DFT results

the gas-phase proton-transfer reaction ScH2Cl + H2 → ScH3 + HCl was studied in ωB97X-D3(BJ), where its Sc–Cl bond distance (reacting bond, first reactant) equals 2.29 Å, its MBO(Sc–Cl) for the reacting bond in the first reactant equals 1.01, its Sc partial charge in the first reactant (Hirshfeld scheme) equals 0.72 e, its length of the reacting H–H bond in the second reactant equals 0.76 Å and its MBO of the reacting H–H bond in reactant 2 equals 1.00.
the pre-reaction complex of the gas-phase protolysis ScCl2F + HF → ScClF2 + HCl (spin multiplicity 1) was studied in ωB97X-D3(BJ), where its d(Sc–Cl) for the bond broken by the reaction equals 2.37 Å, its Sc-Cl Mayer bond order (bond broken by the reaction) equals 0.83, its d(H–F) for the bond broken by the reaction equals 0.97 Å, its H-F Mayer bond order (bond broken by the reaction) equals 0.81, its Sc–F separation for the bond created by the reaction equals 2.20 Å and its Mayer bond order of the new Sc–F bond made by the reaction equals 0.29.